Calculated properties

- monoclinic GaInCd3GeO8 [Cm, No. 8]: r2SCAN meta-GGA (remark: doubtful: it includes the strain energy of another functional's geometry) energy relative to the composition-weighted average of Cd3In2GeO8 and Cd3Ga2GeO8 in their Cm forms 24.17 meV per atom